Calculated properties

Zr2Ta3Ir (10-10) surface [P6_3/mmc, hexagonal], Zr2Ta termination above 2 Ta by r²SCAN -> workfunction 3.88 eV
La2AgSi2 (0 1 0) surface [C2/m, monoclinic], La2AgSi2 termination above La2AgSi2 by r²SCAN -> surface energy per unit area 1.24 J m⁻²